First-principles data

Task: estimate the HISS+SOC result for double perovskite calcium magnesium tungstate.
Answer: calculated band gap 5.60 eV

Task: estimate the PET-OMat-S (machine-learned potential) result for Hf2MgS4 [C2/m, #12].
Answer: volume 19.8 Å³ per atom

Q: What does hybrid DFT (HSE06) give for the (101) surface of LaSc5Zn4 [P4/mmm] (6.5 Å film) (remark: doubtful: it includes the strain energy of another functional's geometry)?
A: The surface energy is 1.38 J/m².

Task: estimate the MS-PBEl result for the PdLaSi(11-20) surface [P63/mmc, #194] (6.3-Å-thick slab).
Answer: work function 3.32 eV

Task: estimate the rev-vdW-DF2 result for Sb2SeTe2 [P-1, #2].
Answer: formation energy -0.17 eV per atom

Task: estimate the DFT (r2SCAN) result for Ir(Ti) in ilmenite-type zinc metatitanate (12.5% Ir doping).
Answer: net spin moment of the cell 1 μB and largest spin moment on one atom 0.540 μB

Q: What does HSE03 give for NiCo8MoTa2 [P3m1, #156] (remark: doubtful: the cells may be in different spin or electronic states, so their differences needn't come from the stated change)?
A: The density of states within about 0.4 eV of the Fermi level is 0.574 states/eV per atom and the spin polarisation near the Fermi level is -5.81 %.

Task: estimate the hybrid DFT (HSE06) result for the CrTi2Zr2N5(110) surface [I4mm, #107] (4.4-Å-thick slab) (remark: not the ground state).
Answer: density of states within about 0.2 eV of the Fermi level 0.259 states/eV per atom, spin polarisation near the Fermi level -23.81 % and largest spin moment on one atom 3.094 μB

Q: What does PBEsol+SOC give for Ba substituting for Cs in CsGdS2 [R-3m] (1 in 7) (remark: doubtful)?
A: The net spin moment of the cell is 48.64 μB, the largest spin moment on one atom is 6.709 μB and the largest orbital moment on one atom, in size is 0.182 μB.

Q: What does HSE06+D3(BJ) give for ordered ZrTe0.25S1.75 [Cm, #8] (remark: doubtful: it includes the strain energy of another functional's geometry)?
A: The energy of mixing from ZrTe2 and ZrS2 in the P63mc structure is 9.689 meV/atom.

Q: What does r2SCAN+SOC give for V(S)^0 (site 1 of 2) in ordered CdS0.25Se0.75 [P3m1, #156] (48-atom supercell, referenced to the pure elements) (remark: doubtful: it includes the strain energy of another functional's geometry)?
A: The formation energy is 3.24 eV.

Task: estimate the revTPSS result for SnPtBaGe2 [I4mm, #107].
Answer: density of states within about 0.4 eV of the Fermi level 0.362 states/eV per atom

Task: estimate the DFT (r2SCAN) result for In4SiGeS2Te4 [Amm2, #38].
Answer: density of states within about 0.4 eV of the Fermi level 0.374 states/eV per atom

Q: What does r2SCAN+rVV10 give for Bi(i)^0 in Bi2Sn2Cu3Au [P3m1, #156] (32-atom supercell, referenced to the pure elements) (remark: doubtful: it includes the strain energy of another functional's geometry)?
A: The formation energy is 2.30 eV.

Task: estimate the rev-vdW-DF2 result for an ultrathin sheet of TlHgF6 [P-1, #2] (2 layers thick).
Answer: work function 9.06 eV

Q: What does DFT (LDA) give for ordered Hf2Ge0.5Si0.5 [P4/mcc, #124] (remark: doubtful: it includes the strain energy of another functional's geometry)?
A: The formation energy is -0.74 eV per atom.